First-principles data

Within r2SCAN molecular dynamics, a knocked-on gallium atom in hexagonal GaN (P63mc, hexagonal) (hexagonal wurtzite lattice, struck atom bound to 4 nitrogen atoms, cell of 192 atoms at 0 K, a single 61.6 eV recoil in the [-0.73 1 -0.27 -0.28] direction, 43° from heading straight for a bonded atom, initial line of flight missing the nitrogen atom 3.6 Å ahead by 1.0 Å) is found to have a time of the highest potential energy of 128.7 fs, a distance of the struck atom from its site (at the highest potential energy) of 4.23 Å, a closest Ga-Ga approach in the cell of 1.65 Å, a closest Ga-N approach in the cell of 1.35 Å and a closest N-N approach in the cell of 1.23 Å. A knocked-on tellurium atom in Sb2Te3 (Bi2Te3-type, 3 Sb nearest neighbours, 140 atoms, 0 K, lattice fixed at r2SCAN+rVV10, PKA launched about 3° off [11-20], 42° away from a bonded neighbour, passing 0.2 Å from the Te atom lying 4.3 Å ahead, one run with an 8.29 eV PKA) was studied in r2SCAN molecular dynamics, where its time of the highest potential energy equals 218.4 fs, its distance of the struck atom from its site (at the highest potential energy) equals 2.80 Å, its closest Sb-Sb approach in the cell equals 3.65 Å, its closest Sb-Te approach in the cell equals 2.39 Å and its closest Te-Te approach in the cell equals 2.44 Å.